DFT results

Q: What does PBEsol give for the point defect Sn_La× (site 1 of 2) in Sn₅La₈Te in I4̄ (28 atoms per supercell, pure elements as reference)?
A: The formation enthalpy is 1.09 eV.

Task: estimate the PBEsol result for a neutral O vacancy (site 2 of 4) in NiAsO2 in P1 (32-atom cell, from the pure elements) (remark: not the ground state; doubtful).
Answer: formation enthalpy 2.11 eV

Task: estimate the PET-OMAD-S (machine-learned potential) result for a neutral N interstitial in Ti2ZnO in P21/m (32-atom cell, from the pure elements).
Answer: formation enthalpy -1.90 eV

Q: What does BEEF-vdW give for the point defect W_Mn× (site 4 of 4) in Mn₈MoW₃ in P3m1 (36 atoms per supercell, pure elements as reference) (remark: doubtful: it includes the strain energy of another functional's geometry)?
A: The formation enthalpy is 1.44 eV.

Task: estimate the PBEsol result for the point defect V_Cd× (next to 1 Se and 3 Te) in Cd₃MgSeTe₃ in P3m1 (32 atoms per supercell, pure elements as reference) (remark: doubtful).
Answer: formation enthalpy 2.56 eV

Task: estimate the r2SCAN result for the point defect V_O× (site 2 of 4) in Pb₂UTeO₈ in P2₁/c (24 atoms per supercell, pure elements as reference).
Answer: formation enthalpy 3.12 eV

Q: What does PBEsol give for the point defect V_Ni× in AlNiTi₂ in I4/mmm (32 atoms per supercell, pure elements as reference) (remark: doubtful: it relaxed to a cell whose proportions differ from the given one's by over 8%)?
A: The formation enthalpy is 1.38 eV.

Q: What does PBEsol give for the point defect V_Pd× (9-fold site) in Pd₃Se in P1 (32-atom supercell, Se-rich conditions)?
A: The formation enthalpy is 0.51 eV.

Task: estimate the r2SCAN+D3(BJ) result for the point defect Hᵢ× in Sc₃Si₅ in P1 (32-atom supercell, Si-rich conditions).
Answer: formation enthalpy 0.26 eV

Task: estimate the r2SCAN result for the point defect Te_Hg× in HgRbCsTe in F4̄3m (32 atoms per supercell, pure elements as reference).
Answer: formation enthalpy 0.82 eV

Task: estimate the r2SCAN+D3(BJ) result for the point defect Zr_Nb× in NbZrN₂ in P6₃mc (32 atoms per supercell, pure elements as reference).
Answer: formation enthalpy -1.50 eV

Q: What does PBEsol give for the point defect Inᵢ× in Bi₆In₈Mg in R3̄ (30 atoms per supercell, pure elements as reference)?
A: The formation enthalpy is -0.17 eV.